Computed values

transition-state theory with Eckart tunneling on CCSD(T)//ωB97X-D3(BJ) run on gas-phase proton-transfer reaction Pt(CH3)2(CO)2 + HCl → Pt(CH3)Cl(CO)2 + CH4 (remark: the same calculation in ωB97M-V missed its lab check on rates; its basis overbinds saddles with such heavy atoms, so the barrier is probably too low) finished: log10 of the rate constant in cm³ molecule⁻¹ s⁻¹ (100 °C, high-pressure limit) = -26.1, log10 of the rate constant in cm³ molecule⁻¹ s⁻¹ (200 °C, high-pressure limit) = -23.4, log10 of the rate constant in cm³ molecule⁻¹ s⁻¹ (300 °C, high-pressure limit) = -21.6, log10 of the rate constant in cm³ molecule⁻¹ s⁻¹ (400 °C, high-pressure limit) = -20.3
r2SCAN+rVV10//rev-vdW-DF2 run on the reaction SiH2F* → SiHF* + H* on Si/Ti-terminated Ti5Si3(0001) (remark: not checked against measurements; run without spin, with rev-vdW-DF2's change with spin added; the program warned about an electronic state) finished: reaction energy (each species adsorbed separately) = -0.68 eV
r2SCAN+rVV10 run on alpha-cristobalite SiO2 (101) surface carrying 4.9 × 10¹⁴ single silanols/cm², band of the bend of CH bonded to two C and Hf (mixed with the C-C stretch of CH bonded to two C and Hf; the 3rd highest in wavenumber of 5 such; 2 modes per cell) at the reacting site before the step O-Hf(C5H5)(NMe2)2* → O-HfH(C5H5)(NMe2)* + MeN=CH2 (earlier: HfCp(NMe2)3 binds at O-H and loses NMe2 as HNMe2), 1.6 nm² surface cell finished: share of the named motion in the band = 57 %
ωB97M-V/SMD//B3LYP-D4 run on aqueous oxidation of the Si-As bond of Si(OH)3-AsH2 (a cluster model of arsenic-doped silicon) by HO2⁻, with 3 extra water molecules treated explicitly, 1 mol L⁻¹ etchant, oxidation via a multistep mechanism (remark: this method missed its lab check) finished: gas-phase electronic part of the Gibbs energy barrier at 25 °C = 18.1 kJ/mol, continuum solvation part of the Gibbs energy barrier at 25 °C = 15.1 kJ/mol, zero-point part of the Gibbs energy barrier at 25 °C = 0.3 kJ/mol, thermal enthalpy part of the Gibbs energy barrier at 25 °C = -3.4 kJ/mol, entropic (-TΔS) part of the Gibbs energy barrier at 25 °C = 10.5 kJ/mol
HSE06-D3(BJ)//r2SCAN+rVV10 run on fluorinated bixbyite In2O3(111), with 3.4 F per nm², reaction In* + F* + SiCl4(g) → InCl* + SiFCl3(g) at a top In atom (originally bonded to 3 O and 3 F), 1.78 nm² cell (remark: not checked against measurements) finished: reaction energy of the ligand's uptake = -1.01 eV
harmonic transition-state theory on RPBE//rev-vdW-DF2 run on the reaction CH3C(O)CCHC(CCH)CH(CH)CH2* → CH3C(O)CCHC(CCH)CH(C)CH2* + H* on Ru(10-15) finished: log10 of the forward rate constant in s⁻¹ (200 °C) = 11.9, log10 of the forward rate constant in s⁻¹ (300 °C) = 12.2, log10 of the forward rate constant in s⁻¹ (400 °C) = 12.4, log10 of the backward rate constant in s⁻¹ (300 °C, per site at unit coverages) = 10.7
B2GP-PLYP-D3(BJ)//ωB97X-D3(BJ) run on gaseous Te(SH)2, name: bis(sulfanyl)tellurium (remark: not checked against measurements) finished: vertical ionization energy = 8.75 eV, adiabatic ionization energy = 8.24 eV, adiabatic electron affinity = 1.42 eV, anion vertical detachment energy = 2.56 eV
DFT-PBEsol run on Pt3In7 (Im-3m), r2SCAN lattice parameters and atomic positions finished: product ρλ of resistivity and mean free path (constant mean free path) = 20.5 ×10⁻¹⁶ Ω m²
PBEsol + spin-orbit coupling + Boltzmann transport run on fcc Ir(110) with a thin melt-quenched Al2O3 overlayer, 52 atoms/nm² layer, averaged over 2 samples, 125 Å² surface cell (remark: the same calculation in r2SCAN missed its lab check; a learned potential made the layer) finished: diffuseness 1 - p of electron scattering (share of drift momentum lost, 0 if specular) = 0.679, added resistivity times thickness per surface of a thick film (averaged over current directions) = 4.99 μΩ cm nm, added resistivity times thickness per surface of a thick film (current along [1-10]) = 3.97 μΩ cm nm, added resistivity times thickness per surface of a thick film (current along [001]) = 6.02 μΩ cm nm
r2SCAN ΔSCF on r2SCAN+rVV10 geometries run on clean NiAl(110) surface, O atom (bonded to C, and to Al of the surface) of intact adsorbed COS, θ = 1.08 nm⁻² (remark: not checked against measurements; at best metastable, as a reacted form is lower) finished: core-level O 1s binding-energy shift (relative to O bonded to C in gaseous COS, after adding the adsorbate-free surface's work function) = -4.85 eV, initial-state part of the O 1s shift (relative to O bonded to C in gaseous COS, after adding the adsorbate-free surface's work function) = -1.25 eV, final-state (screening) part of the O 1s shift (relative to O bonded to C in gaseous COS, after adding the adsorbate-free surface's work function) = -3.60 eV
scalar-relativistic LDA run on isolated Ar⁰–Sn⁰ atom pair, lowest-energy state found, zero impact parameter, as a function of c.m. collision energy (remark: not checked against measurements) finished: distance of closest approach (at 1 eV) = 2.218 Å, distance of closest approach (at 3 eV) = 1.989 Å, distance of closest approach (at 10 eV) = 1.700 Å, distance of closest approach (at 30 eV) = 1.421 Å, distance of closest approach (at 100 eV) = 1.102 Å, distance of closest approach (at 300 eV) = 0.830 Å
DD-r2SCAN run on corundum (alumina), interstitial Mo (Mo_i), energetically preferred configuration in each charge state (remark: not checked against measurements) finished: relaxation volume (charge 0) = 17.4 Å³, slope of the formation energy with tensile biaxial strain in the (001) plane (charge 0) = -457 meV/%, slope of the formation energy with tensile strain under uniaxial stress along [100] (charge 0) = -161 meV/%